Calculated properties

Crystal	Symmetry	Case	Functional	Remark	Result
MoNbS<sub>2</sub>Se<sub>2</sub>	P-6m2	-	rev-vdW-DF2	doubtful	density of states within about 0.4 eV of the Fermi level 0.429 states/eV per atom
SnPbSeTe (11-20)	R3m	8.9 Å thick layer	DFT-PBE	-	electron affinity 3.80 eV
diamond cubic Si (1 1 1)	-	6.3 Å film with H-terminated surfaces	SCAN	-	ionization energy 5.13 eV
AuGa2	I4/mcm	-	PBE+D3(BJ)	-	density of states within about 0.4 eV of the Fermi level 0.344 states/eV per atom